First-principles data

Q: What does HSE06 give for K2Li2PtO4 (C2/m) (+1% uniaxial strain along [001])?
A: The calculated energy gap is 3.2 eV.

Q: What does N12 give for Hg4MgZnSeTe5 (Cm)?
A: The calculated energy gap is 0.0 eV.

Task: estimate the HSE06+D3(BJ) result for ordered GaSe<sub>0.5</sub>S<sub>0.5</sub> (R3m) (under biaxial strain of +1% in the (0001) plane).
Answer: calculated energy gap 2.0 eV

Task: estimate the HSE06 result for Au<sub>2</sub>KRbSSe (Amm2) (under biaxial strain of +0.5% in the (001) plane).
Answer: calculated energy gap 2.9 eV

Q: What does HISS give for Cd4SnSe5 (I4/mmm) (+2% uniaxial strain along [110])?
A: The calculated energy gap is 0.0 eV.

Task: estimate the WC result for NiAg3 (Pmmm).
Answer: calculated energy gap 0.0 eV

Task: estimate the GW (G0W0@PBE) result for 2H-NbS2 (P63/mmc).
Answer: calculated energy gap 0.0 eV
Measurements on it find a band gap of 0 eV (2H, a metal, no gap).

Task: estimate the HSEsol result for NaRhSe<sub>2</sub> (R3m) (fixed AgRhSe<sub>2</sub> cell).
Answer: calculated energy gap 1.6 eV

Q: What does HSE06+D3(BJ) give for Ga<sub>2</sub>InSbTe<sub>6</sub> (Cm)?
A: The calculated energy gap is 0.4 eV.

Q: What does HSE06 give for ordered Mg<sub>0.875</sub>Zn<sub>0.125</sub>O (Cmmm)?
A: The calculated energy gap is 5.4 eV.

Q: What does r2SCAN give for S<sub>3</sub>Se<sub>3</sub>Sn<sub>2</sub>Zr (P3m1)?
A: The calculated energy gap is 0.5 eV.

Q: What does HSE06 give for CdPbSeTe (P3m1)?
A: The calculated energy gap is 1.4 eV.

Q: What does rSCAN give for ScHgZnAl (F-43m)?
A: The calculated energy gap is 0.0 eV.

Q: What does GLLB-SC give for Ca3SeC3 (P-6m2)?
A: The calculated energy gap is 2.6 eV.

Task: estimate the HSE12s result for AuLuPd<sub>2</sub> (C2/m).
Answer: calculated energy gap 0.0 eV

Task: estimate the TM result for cubic antiperovskite Mg<sub>3</sub>NP.
Answer: calculated energy gap 1.8 eV

Task: estimate the PBE0 result for tetragonal BaO<sub>3</sub>Pb (I4/mcm) (under biaxial strain of -1% in the (100) plane).
Answer: calculated energy gap 1.1 eV

Q: What does HSE06 give for Al<sub>3</sub>P<sub>4</sub>Tl (P3m1)?
A: The calculated energy gap is 1.6 eV.

Q: What does HSE06 give for AgAlSc (P-6m2)?
A: The calculated energy gap is 0.0 eV.

Task: estimate the HSE06 result for AlGeMg<sub>6</sub> (P4/mmm).
Answer: calculated energy gap 0.0 eV

Q: What does HSE06 give for S<sub>2</sub>Se<sub>2</sub>SnTa (C2/m)?
A: The calculated energy gap is 0.0 eV.

Q: What does HSE06 give for As<sub>2</sub>Be<sub>2</sub>KLi (P-3m1)?
A: The calculated energy gap is 2.0 eV.

Task: estimate the r2SCAN result for AlGaS<sub>2</sub>Se (Cm) (+1% biaxial strain in (100), no Poisson relaxation).
Answer: calculated energy gap 2.4 eV

Q: What does LDA give for GaMg<sub>2</sub>N<sub>4</sub>P (Pmn2<sub>1</sub>)?
A: The calculated energy gap is 2.6 eV.